- cubic platinum dialuminide (Fm-3m), aluminum antisite on the platinum site: PBEsol + defect scattering theory (remark: not checked against measurements; spin-orbit coupling would change it) specific residual resistivity (dilute limit) 3.87 μΩ cm per at.%
- wurtzite GaN with P on 4.17% of the anion sites, stress-free, Ga48P2N46 cell, single domain: HSE06 (remark: not checked against measurements) elastic stiffness constant C11 351 GPa, elastic stiffness constant C12 128 GPa, elastic stiffness constant C13 92 GPa, elastic stiffness constant C33 387 GPa, elastic stiffness constant C44 96 GPa
- amorphous indium-zinc oxide (1:3 In:Zn), Zn atom (bonded to 4 O; 3.00 Å from the defect) at an O vacancy holding one H (charge -1; as H on metal; the missing O was bonded to 3 In and 1 Zn; nearest metals In at 1.7 Å, Zn at 2.0 Å, Zn at 2.2 Å, Zn at 2.7 Å and Zn at 3.0 Å): r2SCAN (remark: such values missed their lab check; a learned potential made the glass; it may ionize in a larger cell; metals trap two of the electrons, and in HSE06 such forms are almost never as stable as charge +1) QCC C_Q for Zn-67 -20.4 MHz, EFG asymmetry parameter η 0.69
- free pair of neutral aluminum and silver atoms, lowest-energy state found, with respect to the isolated atoms: scalar-relativistic r2SCAN (remark: not checked against measurements) interatomic potential at 1.1 Å 62.63 eV, interatomic potential at 1.2 Å 39.21 eV, interatomic potential at 1.3 Å 24.73 eV, interatomic potential at 1.4 Å 15.60 eV, interatomic potential at 1.5 Å 9.573 eV, interatomic potential at 1.6 Å 5.559 eV
- a-SiO2 (4.1 OH/nm²), reaction [C5H9O2]* + MoCl5 → Cl* + [C5H9O2]MoCl4 at a full inhibitor layer of pivalic acid (bound by tBuCOOH + OH* → C5H9O2* + H2O; 2.8 per nm²), 1.45 nm² surface unit cell, gas-phase pressure of 10 Pa: transition-state theory on optB88-vdW//r2SCAN+rVV10 (remark: not checked against measurements; an unconfirmed saddle; one patch of a glass that a learned potential made; the slab has a lower form; with estimated vibrations) Arrhenius activation energy referenced to the adsorbed state at 400 °C 1.05 eV, log10(k/s⁻¹) from the adsorbed state at 400 °C 5.3, log10 of the reverse rate constant in s⁻¹ at 400 °C 5.9, base-10 logarithm of the reactive sticking coefficient, 400 °C -4.4
- low-density amorphous InGaZnO4 (4.75 g/cm³), Ga atom (neighbours O at 1.83, 1.85 and 1.89 Å; nearest metal Ga at 2.90 Å; 1.66 Å from the defect) with the most spin in its sphere at an O vacancy (charge +1; the missing O was bonded to 2 Ga and 1 Zn; nearest metals Ga at 1.7 Å, Ga at 1.9 Å, Zn at 2.3 Å, Ga at 3.6 Å and In at 3.8 Å): HSE06 on r2SCAN geometries (remark: not checked against measurements; a learned potential made the glass; this method's Ga and In couplings were 30 to 70% too small in two measured radicals; the isotropic part lacks core polarization; this form is never the stable one in HSE06) isotropic average Tr(A)/3 of the ⁶⁹Ga hyperfine tensor 1057 MHz, smallest-magnitude ⁶⁹Ga A-tensor principal value 1005 MHz, ⁶⁹Ga hyperfine principal value (intermediate in magnitude) 1007 MHz, ⁶⁹Ga HFC tensor principal value of greatest magnitude 1160 MHz
- amorphous Si44O66 cell representing SiOₓ at x = 1.5, reaction Si-Si + NH3 → Si-NH2 + H-Si of one molecule with one Si-Si bond, at one 2.33 Å bond picked as typical, with the attacked Si bonded to 3 O and 1 Si, and the leaving Si to 1 O and 3 Si at angles of 104°, 108° and 114° to the bond, before the molecule comes: r2SCAN+rVV10 (remark: the glass is a bond-switching model) Bader atomic charge Q of the attacked silicon centre 2.25 e, QTAIM charge of the leaving Si atom 1.04 e
- Ru(CH3C(CH2)CH3)Cl3* dissociation to RuCl3* and CH3C(CH2)CH3* on Al-terminated RuAl(100): RPBE//rev-vdW-DF2 (remark: this method puts whole depositions too far uphill; a bond is so stretched that an adsorbate may be little more than its pieces) surface reaction energy ΔE, each adsorbate in its own cell 0.48 eV
- silicon, substitutional arsenic impurity adjacent to a vacancy, M_tot = 0 μ_B at q = +1, M_tot = 1 μ_B at q = 0: DD-r2SCAN (remark: such barriers missed their lab check, and real ones can be far lower) ΔEb for hole capture, q = 0 (classical, from potential energy curves along the configuration coordinate) 0.02 eV, Marcus barrier for hole capture in charge state 0 0.00 eV
- the reaction Ta(CH3)(NH3)Cl2* → Ta(CH3)(NH2)Cl2* + H* on N-terminated ε-TaN(10-11): optB88-vdW//rev-vdW-DF2 (remark: this method puts whole depositions too far uphill) surface reaction energy ΔE, each adsorbate in its own cell -1.46 eV
- reaction Ni(acac)2(g) + 2/3 Si3H8(g) → NiSi2(s) + 3 C2H2(g) + 4 CO(g) + 20/3 H2(g), acac: acetylacetonate: optB88-vdW//rev-vdW-DF2 (remark: this method missed its lab check, putting depositions too far uphill) electronic energy change of the reaction, ΔE 11.78 eV, reaction free energy at 200 °C with each gas at 1 bar 2.35 eV, reaction free energy at 300 °C with each gas at 1 bar 0.69 eV, reaction free energy at 400 °C with each gas at 1 bar -0.97 eV
- SiH* → H* + Si* on O-precovered Ru(0001) (11.8 O/nm²), slab cell with a surface area of 1.02 nm²: RPBE//rev-vdW-DF2 (remark: the barrier may be too high, as the path starts above the reactants' lowest state) activation energy from the adsorbed reactant 0.71 eV, activation energy of the reverse reaction from the separately adsorbed products 0.22 eV, change in transition-state energy from the clean surface, with both energies relative to the gas 1.62 eV
- the first transition state in the aqueous cleavage of the Al-Sb bond of Al(OH)2(H2O)-SbH2 (a cluster model of AlSb) by water, 3 further explicit waters, in pure water, hydrolysis; at this point: Al-Sb breaks: ωB97M-V/SMD//B3LYP-D4 Wiberg bond index of the Al–Sb bond to the leaving group 0.27, IAO partial charge of the central Al 1.48 e, IAO charge on the leaving Sb -0.47 e
- an isolated pair of neutral Te and Lu atoms, lowest electronic state found, spin-unrestricted: scalar-relativistic MP2 (remark: unlike r2SCAN's) difference between the numbers of majority- and minority-spin electrons at 1 Å 1, difference between the numbers of majority- and minority-spin electrons at 1.3 Å 1
- tetragonal strontium titanate (I4/mcm), vacant oxygen site adjacent to a vacant strontium site, charge +1, spin 1/2, on the O site with 4 Sr and 2 Ti at a mean 2.49 Å, about C1 symmetry, nucleus: O with 2 Ti at 1.93 to 2.30 Å and 3 Sr at 2.58 to 2.94 Å, with the most spin, mean of 2 alike: r2SCAN on HSE06 geometries (remark: this charge is never the stable one; some of the distortion may be the host's own) nuclear quadrupole coupling constant of ¹⁷O -6.58 MHz, net spin within the atom's Voronoi cell 0.443 electrons
- SiCl3F adsorbed on Si-terminated tetragonal WSi2(112): detailed balance with unit sticking on r2SCAN+rVV10//rev-vdW-DF2 (remark: the same calculation in rev-vdW-DF2 missed its lab check on binding energies) log10 k_des(200 °C) in s⁻¹ 12.3, log10 k_des(300 °C) in s⁻¹ 12.9, log10 k_des(400 °C) in s⁻¹ 13.2